Calculations on an O atom (neighbours Ga at 1.94 Å (which has 4 O), Zn at 1.98 Å (4 O), Ga at 1.99 Å (6 O); 2.19 Å from the defect) at an O vacancy (charge 0; the missing O was bonded to 3 Ga; nearest metals Ga at 1.6 Å, Ga at 2.5 Å, Zn at 2.6 Å, Ga at 2.6 Å and Ga at 3.3 Å) in a-In–Ga–Zn–O with cation ratio In:Ga:Zn = 1:3:2 with HSE06 ΔSCF on r²SCAN geometries (remark: not checked against measurements; a learned potential made the glass) yield a core-level O 1s binding-energy shift (relative to its element's mean in the defect-free film) of -0.14 eV.
Calculations on an O atom (neighbours Ga at 1.98 Å (which has 5 O), In at 2.14 Å (5 O), In at 2.18 Å (6 O), In at 2.27 Å (6 O)) in amorphous In-Ga-O with In:Ga = 2:1 (defect-free, quenched sample 8) with LAK ΔSCF on r²SCAN geometries (remark: not checked against measurements; a learned potential made the glass) yield a core-level O 1s binding-energy shift (relative to its element's mean in the defect-free film) of -0.20 eV.
Calculations on an O atom (in C4H12O4Ti; bonded to C and Ti; O-C 1.40 Å, O-Ti 1.77 Å) of reacted Ti(OMe)4 (turned into C4H12ClO4Ti (with Cl from the slab, on Si)) on Cl-covered Si(100)-p(2×1) with all dimers doubly occupied (one Cl per dimer Si) (coverage 0.85 per nm²) with PBEsol ΔSCF on r²SCAN+rVV10 geometries (remark: not checked against measurements; other products may be lower) yield a core-level O 1s binding-energy shift (relative to O bonded to C and Ti in gaseous Ti(OMe)4) of 0.15 eV.
Calculations on an O atom (neighbours Zn at 2.01 Å (which has 4 O), In at 2.12 Å (5 O), In at 2.15 Å (5 O), In at 2.18 Å (5 O)) in amorphous In-Ga-Zn oxide (In:Ga:Zn = 3:1:1) (defect-free, quenched sample 6) with HSE06 ΔSCF on r²SCAN geometries (remark: not checked against measurements; a learned potential made the glass) yield a core-level O 1s binding-energy shift (relative to its element's mean in the defect-free film) of 0.33 eV.